## AB-type thermal ALD of Ru on Ru(10-15) (A = Ru(EtCp)2, B = HCOOH), doses: 10 Pa for 2 s then 100 Pa for 10 s, with 5 s purges
a mean-field microkinetic model on optB88-vdW//rev-vdW-DF2 (worse than guessing on published processes) results
remark: this model missed its lab check; every site acts as a step edge in the model; the precursor already loosens a ligand as it lands; the model has no sink for the precursor's carbon, so any that stays limits growth; self-limited growth
net Ru deposition per ALD cycle at 400 °C: 1.7 atoms/nm²